Computed values

PBEsol ΔSCF on HSE06 geometries predicts that an Al atom (bonded to 4 O at 1.73 to 1.78 Å; 4.8 Å from the defect's centre; 0.9 Å into the amorphous Al2O3 from the interface) at interstitial H (charge -1; 0.5 Å into the amorphous Al2O3 from the interface) in a stack of a-Al2O3/a-SiO2 stack (remark: atoms' shifts narrowly missed their lab check; one small model of the interface; includes a wider rearrangement of the stack; the frozen core made Al's shifts 12% off in test molecules) has a final-state (screening) part of the Al 2p shift (relative to the mean line inside the amorphous Al2O3 without the defect) of 0.17 eV.